Computed values

Compound; Space group; System; Functional; Remark; V/N [Å³/atom]
potassium hexafluoromolybdate(III); Fm-3m; 10 GPa; MACE-MPA-0 (machine-learned potential); -; 16
ZrSi3O8; Fmm2; -1% uniaxial strain along [001]; rigid-ion Morse (force field); -; 21
FeSi-type ruthenium monosilicide; P2_13; +1.5% uniaxial deformation along [111]; GGA-PBEsol; -; 13
Sr3HfTi2O9; Cmmm; +2% biaxial strain parallel to (001); GGA-PBEsol; -; 13
Sr7CaTi8O24; Pm-3m; -1% biaxial strain parallel to (111); rigid-ion Morse (force field); -; 12
GaAlBi2; P-4m2; -2% uniaxial strain along [001]; LDA; -; 31
Fe2CoPd; P4/mmm; -; GGA-PBE; -; 13
Li2PtSb; F-43m; -; r²SCAN; -; 16
Mg4SnSiO8; P3m1; +1.5% uniaxial deformation along [0001]; revTPSS; -; 11
Cd6S2SeTe3; Cm; +2% biaxial strain parallel to (001); LDA; -; 29
HgMnS2; R3m; -; LDA; not the ground state; 22
Hf3Co5B2; P4/mbm; -; GGA-PBE; -; 12
W2MoReTe8; Pm; +1.6% uniaxial deformation along [100]; PBE+D3(BJ); -; 25
Na2TaNbO6; P4/mmm; 12 GPa; r²SCAN; -; 12
SrNi2As2; P4/nmm; -; GGA-PBE; -; 18
ordered Mg0.25Zn0.75O; Pmm2; -0.75% biaxial strain parallel to (001); rigid-ion Morse (force field); -; 12